Compound & Symmetry & System & Theory & Remark & Result \\
\hline
Ca2HfGeO6 & I4/m, tetragonal & - & GGA-PBEsol & - & calculated band gap 4.18 eV \\
Ba2CaRuSe6 & I4/m & - & LDA & - & magnetic moment 0.03 μB/atom \\
Rb2MoOCl5 & I4mm, tetragonal & on the lattice of K2MoOCl5 & HLE17 & - & largest spin moment on one atom 0.981 μB \\
Hg2SSe & R3m, rhombohedral & R3m order with 12% unlike pairs & SOGGA & doubtful: it includes the strain energy of another functional's geometry & formation energy -0.16 eV/atom \\